{"formula": "cubic CoMnRhZn", "sg": "F-43m", "xc": "r2SCAN+rVV10", "N(E) within ~0.4 eV of E_F [states/eV per atom]": 0.929, "DOS spin polarization near E_F [%]": -27.35, "maximum spin magnetic moment on a single atom [Bohr magnetons]": 3.571}
{"formula": "trigonal Al3CuSi2Zr3", "sg": "P31m", "xc": "r2SCAN meta-GGA", "a [Å]": 6.737, "c-axis lattice parameter [Å]": 3.793}
{"formula": "monoclinic silicon disulfide", "sg": "P21/c", "xc": "rVV10", "remark": "doubtful", "electron effective mass m* [mₑ]": 0.58}
{"formula": "monoclinic AsPtSb(100)", "sg": "P21/c", "case": "12.5 Å film", "xc": "r2SCAN meta-GGA", "N(E) within ~0.2 eV of E_F [states/eV per atom]": 0.264}
{"formula": "Ru3PtGa4", "sg": "R-3m", "case": "neutral Pt vacancy, 32-atom cell", "xc": "LDA (VWN)", "N(E) within ~0.4 eV of E_F [states/eV per atom]": 0.473}
{"formula": "SnGe3", "sg": "R3m", "case": "(11-20) surface, 4.2 Å film, hydrogen-capped", "xc": "r2SCAN meta-GGA", "EA [eV]": 3.1}
{"formula": "tetragonal Cu2LaY", "sg": "P4/mmm", "case": "neutral missing La atom, 32-atom cell, from the pure elements", "xc": "r2SCAN meta-GGA", "energy of formation [eV]": 1.7}
{"formula": "tetragonal AlCuPt2", "sg": "P4/mmm", "xc": "optB88-vdW", "N(E) within ~0.4 eV of E_F [states/eV per atom]": 0.214}
{"formula": "tetragonal CoGaMn(110)", "sg": "I4mm", "case": "6.3 Å film", "xc": "r2SCAN meta-GGA", "remark": "doubtful", "surface energy [J m⁻²]": 1.6}
{"formula": "YbCu4Al8", "sg": "Immm", "case": "neutral Yb-on-Al antisite (14-fold site), 26-atom cell", "xc": "r2SCAN meta-GGA", "remark": "doubtful", "N(E) within ~0.4 eV of E_F [states/eV per atom]": 0.899}
{"formula": "Hg7Se2Te5", "sg": "Cm", "xc": "r2SCAN+rVV10", "ΔH_f [eV per atom]": -0.2}
{"formula": "α-molybdenum diboride", "sg": "P6/mmm", "case": "Nb incorporated on the Mo sublattice, 25% Nb", "xc": "WC", "N(E) within ~0.4 eV of E_F [states/eV per atom]": 0.443}